Simulation summary

| compound | system | theory | remark | ε$_{def}$ − E$_{CBM}$ (occupied Kohn-Sham level), q = 0 [eV] |
|---|---|---|---|---|
| O-site vacancy in a low-density amorphous InGaZnO$_4$ model (4.75 g/cm³) | site-averaged value | r2SCAN | a learned potential made the glass; probably too shallow; leaves out levels buried in the valence band, so may be too shallow | -1.03 |